Calculated properties

TiN(111) + 1 ML O (next-layer N sites) + 1/3 ML H (on O), (1-ethyl-1,4-cyclohexadiene)(ethylbenzene)ruthenium adsorbed, surface cell area 0.93 nm² by rev-vdW-DF2//r²SCAN+rVV10 (remark: not checked against measurements; crowded by its periodic images) => energy of molecular adsorption, with negative values meaning bound -1.22 eV
clean Cu(111), trihydrido(trimethylamine)aluminium adsorbed on a full inhibitor layer of aniline (bound by aniline → C6H6N* + ½ H2; 5.4 per nm²), surface cell area 1.48 nm² by optB88-vdW//r²SCAN+rVV10 (remark: not checked against measurements) => energy of molecular adsorption, with negative values meaning bound -0.44 eV
amorphous HfO2 with 6.7 OH per nm², Hf(NO3)4 adsorbed on a full inhibitor layer of (dimethylamino)trimethylsilane (bound by SiMe3(NMe2) + H* → SiC3H9* + C2H7N; 2.5 per nm²), 1.19 nm² cell by optB88-vdW//r²SCAN+rVV10 (remark: not checked against measurements; it binds more strongly between the inhibitors; one patch of a glass that a learned potential made) => energy of molecular adsorption, with negative values meaning bound -0.86 eV
clean Ru(0001), bis(cyclopentadienyl)dimethylhafnium adsorbed on a full inhibitor layer of aniline (bound by aniline → C6H6N* + ½ H2; 1.9 per nm²), surface cell area 1.57 nm² by r²SCAN+rVV10 (remark: not checked against measurements) => energy of molecular adsorption, with negative values meaning bound -0.94 eV
amorphous SiO2 with 4.1×10¹⁴ OH/cm², dicarbonyl(cyclopentadienyl)(ethyl)ruthenium adsorbed on a full inhibitor layer of acetic acid (bound by AcOH + OH* → C2H3O2* + H2O; 3.4 per nm²), surface cell area 1.45 nm² by r²SCAN+rVV10 (remark: not checked against measurements; one patch of a glass that a learned potential made; the slab has a lower form) => energy of molecular adsorption, with negative values meaning bound -0.73 eV
Si(100)-(2×1), with one H on each dimer atom, carrying the product of Mo(MeCp)(CO)2(NO) → Mo(MeCp)(CO)(NO)* + CO, H2 adsorbed, surface cell area 1.18 nm² by optB88-vdW//r²SCAN+rVV10 (remark: not checked against measurements) => energy of molecular adsorption, with negative values meaning bound -0.10 eV
clean W(110), MoCl5 adsorbed on a full inhibitor layer of aniline (bound by aniline → C6H6N* + ½ H2; 2.7 per nm²), less one molecule per cell,, surface cell area 1.48 nm² by rev-vdW-DF2//r²SCAN+rVV10 (remark: not checked against measurements) => energy of molecular adsorption, with negative values meaning bound -4.66 eV